DFT results

crystal	system	method	remark	initial-state O 1s core-level binding energy shift relative to the O average in the defect-free film [eV]	initial-state O 1s core-level shift (CLS) from the same atom's binding energy in the pristine structure [eV]
non-crystalline InGaZnO4	O atom (bonded to 3 In; 3.21 Å from the defect) at an O vacancy (charge 0; the missing O was bonded to 2 In, 1 Ga and 1 Zn; nearest metals In at 1.9 Å, Zn at 2.0 Å, Ga at 2.0 Å, In at 2.1 Å and Zn at 3.3 Å)	r2SCAN	not checked against measurements; a learned potential made the glass; with the core hole its sign may differ	0.13	-0.01
amorphous InGaZnO_x (In/Ga/Zn molar ratio 2/1/1)	O atom (bonded to 3 In and 1 Zn; to 2 In and 1 Zn without the defect; 2.54 Å from the defect) at interstitial H (charge -1; as H on metal; nearest metals Zn at 1.6 Å, In at 2.0 Å, In at 2.4 Å, Zn at 2.8 Å and Ga at 3.7 Å)	r2SCAN	not checked against measurements; a learned potential made the glass; usually not the lowest form at this charge; includes a lasting rearrangement of the glass; without the cell's charged background, about 0.2 eV higher per unit of positive charge; with the core hole its sign may differ	-0.82	-0.27
non-crystalline Ga2O3	O atom (bonded to 3 Ga; 2.43 Å from the defect) at an O vacancy holding one H (charge +1; as H on metal; the missing O was bonded to 4 Ga; nearest metals Ga at 1.8 Å, Ga at 2.1 Å, Ga at 2.2 Å, Ga at 2.3 Å and Ga at 3.4 Å)	r2SCAN	not checked against measurements; a learned potential made the glass; without the cell's charged background, about 0.2 eV higher per unit of positive charge; with the core hole its sign may differ	0.59	0.59
amorphous In2O3	O atom (of a hydroxyl; neighbours In at 2.18 Å (which has 5 O), In at 2.20 Å (6 O), In at 2.25 Å (5 O); H at 0.972 Å; 0.97 Å from the defect) at interstitial H (charge +1; as a hydroxyl; nearest metals In at 2.6 Å, In at 2.6 Å, In at 2.7 Å, In at 3.1 Å and In at 3.3 Å)	r2SCAN	not checked against measurements; a learned potential made the glass; without the cell's charged background, about 0.2 eV higher per unit of positive charge; with the core hole its sign may differ	1.18	1.74
amorphous InGaZnO_x (In/Ga/Zn molar ratio 1/1/2)	O atom (bonded to 2 Ga and 2 Zn; 2.89 Å from the defect) at interstitial H (charge -1; as H on metal; nearest metals Zn at 1.7 Å, In at 1.9 Å, Zn at 3.2 Å, Ga at 3.3 Å and Ga at 3.3 Å)	r2SCAN	not checked against measurements; a learned potential made the glass; usually not the lowest form at this charge; without the cell's charged background, about 0.2 eV higher per unit of positive charge; with the core hole its sign may differ	0.65	-0.06
amorphous In-Zn oxide (In:Zn = 1:3)	O atom (bonded to 2 In and 2 Zn; 2.99 Å from the defect) at an O vacancy holding two H (charge +2; as one H on metal and a hydroxyl; the missing O was bonded to 2 In and 2 Zn; nearest metals Zn at 1.8 Å, Zn at 2.3 Å, In at 2.5 Å, In at 2.6 Å and Zn at 2.8 Å)	r2SCAN	not checked against measurements; a learned potential made the glass; without the cell's charged background, about 0.2 eV higher per unit of positive charge; with the core hole its sign may differ	0.18	0.00
amorphous indium gallium oxide with an atomic In:Ga ratio of 3:1	O atom (bonded to 3 In; 3.87 Å from the defect) at interstitial H (charge +1; as a hydroxyl; nearest metals In at 2.5 Å, In at 2.6 Å, In at 2.8 Å, In at 2.9 Å and In at 2.9 Å)	r2SCAN	not checked against measurements; a learned potential made the glass; without the cell's charged background, about 0.2 eV higher per unit of positive charge; with the core hole its sign may differ	0.12	0.29
amorphous InGaZnO_x (In/Ga/Zn molar ratio 1/2/1)	O atom (bonded to 2 In and 2 Zn; 3.03 Å from the defect) at an O vacancy holding one H (charge -1; as H on metal; the missing O was bonded to 3 In and 1 Ga; nearest metals Ga at 2.3 Å, In at 2.3 Å, In at 2.4 Å, In at 2.5 Å and Zn at 3.1 Å)	r2SCAN	not checked against measurements; a learned potential made the glass; it may ionize in a larger cell; metals trap two of the electrons, and in HSE06 such forms are almost never as stable as charge +1; includes a lasting rearrangement of the glass; without the cell's charged background, about 0.2 eV higher per unit of positive charge; with the core hole its sign may differ	-0.07	-0.39
amorphous InGaZnO_x (In/Ga/Zn molar ratio 3/1/2)	O atom (bonded to 2 In, 1 Ga and 2 Zn; to 2 In, 1 Ga and 1 Zn without the defect; 2.86 Å from the defect) at interstitial H (charge -1; as H on metal; nearest metals Ga at 1.6 Å, Zn at 2.1 Å, In at 3.1 Å, Zn at 3.2 Å and In at 3.3 Å)	r2SCAN	not checked against measurements; a learned potential made the glass; usually not the lowest form at this charge; includes a lasting rearrangement of the glass; without the cell's charged background, about 0.2 eV higher per unit of positive charge; with the core hole its sign may differ	0.24	-0.15
amorphous indium zinc oxide with an atomic In:Zn ratio of 5:1	O atom (bonded to 3 In; 2.45 Å from the defect) at an O vacancy (charge 0; the missing O was bonded to 4 In; nearest metals In at 1.8 Å, In at 2.0 Å, In at 2.8 Å, In at 2.8 Å and In at 3.7 Å)	r2SCAN	not checked against measurements; a learned potential made the glass; the structure isn't a minimum in HSE06; it may ionize in a larger cell; includes a lasting rearrangement of the glass; with the core hole its sign may differ	-0.06	-0.10
amorphous InGaZnO_x (In/Ga/Zn molar ratio 4/1/1)	O atom (bonded to 3 In and 1 Zn; 2.91 Å from the defect) at interstitial H (charge -1; as H on metal; nearest metals In at 1.9 Å, Zn at 2.0 Å, In at 2.0 Å, Ga at 3.2 Å and In at 3.5 Å)	r2SCAN	not checked against measurements; a learned potential made the glass; usually not the lowest form at this charge; without the cell's charged background, about 0.2 eV higher per unit of positive charge; with the core hole its sign may differ	0.10	-0.13
amorphous InGaZnO_x (In/Ga/Zn molar ratio 1/1/4)	O atom (bonded to 1 In, 1 Ga and 2 Zn; 2.82 Å from the defect) at an O vacancy (charge +2; the missing O was bonded to 1 In, 1 Ga and 1 Zn; nearest metals In at 2.2 Å, Zn at 2.3 Å, Ga at 2.8 Å, Zn at 3.1 Å and Zn at 3.4 Å)	r2SCAN	not checked against measurements; a learned potential made the glass; without the cell's charged background, about 0.2 eV higher per unit of positive charge; with the core hole its sign may differ	1.02	0.32
amorphous InGaZnO_x (In/Ga/Zn molar ratio 4/2/3)	O atom (bonded to 1 In, 1 Ga and 2 Zn; to 1 In, 1 Ga and 1 Zn without the defect; 1.45 Å from the defect) at interstitial H (charge -1; as a hydroxyl; nearest metals Ga at 2.2 Å, Zn at 2.2 Å, Ga at 2.5 Å, Zn at 2.6 Å and In at 3.1 Å)	r2SCAN	not checked against measurements; a learned potential made the glass; metals trap two of the electrons, and in HSE06 such forms are almost never as stable as charge +1; includes a lasting rearrangement of the glass; without the cell's charged background, about 0.2 eV higher per unit of positive charge; with the core hole its sign may differ	-0.73	-0.46
amorphous indium zinc oxide with an atomic In:Zn ratio of 1:1	O atom (bonded to 2 In and 2 Zn; 2.65 Å from the defect) at interstitial H (charge -1; as H on metal; nearest metals Zn at 1.6 Å, Zn at 1.8 Å, In at 2.6 Å, In at 2.8 Å and Zn at 3.2 Å)	r2SCAN	not checked against measurements; a learned potential made the glass; usually not the lowest form at this charge; includes a lasting rearrangement of the glass; without the cell's charged background, about 0.2 eV higher per unit of positive charge; with the core hole its sign may differ	0.09	-0.08
amorphous In-Ga-Zn oxide (In:Ga:Zn = 5:1:6)	O atom (bonded to 3 In and 1 Zn; to 2 In and 1 Zn without the defect; 2.98 Å from the defect) at interstitial H (charge +1; as a hydroxyl; nearest metals Zn at 2.5 Å, In at 2.6 Å, In at 2.7 Å, In at 3.1 Å and Ga at 3.2 Å)	r2SCAN	not checked against measurements; a learned potential made the glass; without the cell's charged background, about 0.2 eV higher per unit of positive charge; with the core hole its sign may differ	0.15	0.42
amorphous indium zinc oxide with an atomic In:Zn ratio of 1:2	O atom (bonded to 2 In and 2 Zn; 2.97 Å from the defect) at interstitial H (charge -1; as H on metal; nearest metals Zn at 1.6 Å, In at 2.3 Å, In at 2.5 Å, Zn at 2.8 Å and In at 3.1 Å)	r2SCAN	not checked against measurements; a learned potential made the glass; the structure isn't a minimum in HSE06; usually not the lowest form at this charge; includes a lasting rearrangement of the glass; without the cell's charged background, about 0.2 eV higher per unit of positive charge; with the core hole its sign may differ	-0.18	0.10